First-principles data

## interstitial F atom at the Σ5 (210)[001] symmetric tilt boundary of fluorite-structured NiSi2, most energetically favourable interstice, solute density of one atom per 1.30 nm²
r2SCAN results
remark: not checked against measurements
segregation energy from the NiSi2 lattice interior, interstitial reference site (negative = stable segregation): -2.13 eV

## interstitial F at the metastable form of the coincidence interface of Si-terminated NiSi2(111) with O-terminated α-quartz SiO2(0001), most favourable interstitial site, a single solute atom per 0.88 nm², 7:4 in-plane cell ratio, misoriented by 19.1°, SiO2 strained 2.4%/2.4%
r2SCAN results
remark: not checked against measurements; an idealized interface, with no sites tried inside the SiO2; the partner has distorted; the clean interface may be only metastable
segregation energy from the NiSi2 lattice interior, interstitial reference site (negative = stable segregation): -4.01 eV

## interstitial C at the metastable form of the coincidence interface of Si-terminated NiSi2(111) with N-terminated TiN(111), Γ = 1/0.88 atoms/nm², 7:12 interface supercell, twisted by 10.9°, TiN lattice strained -2.8% and -2.8%
RPBE results
remark: not checked against measurements; an idealized interface, with no sites tried inside the TiN; the clean interface may be only metastable
interstitial segregation energy from bulk NiSi2 at the lowest-energy segregation site (negative if exothermic): -2.17 eV

## interstitial N at the Si-terminated NiSi2(111)/Ta-terminated WC-type TaN(0001) coincidence interface, most favourable interstitial site, a single solute atom per 0.88 nm², 7:12 in-plane cell ratio, misoriented by 10.9°, TaN strained -1%/-1%
r2SCAN results
remark: not checked against measurements; an idealized interface, with no sites tried inside the TaN
segregation energy from the NiSi2 lattice interior, interstitial reference site (negative = stable segregation): -2.32 eV